DFT results

compound & symmetry & method & enthalpy of mixing ΔH_mix from the Pm-3m end members Pt₃Sn and Pt₃Pb [meV per atom] \\
\hline
Pt₁₂SnPb₃ & Im-3m, #229 & vdW-DF2 & 0.523 \\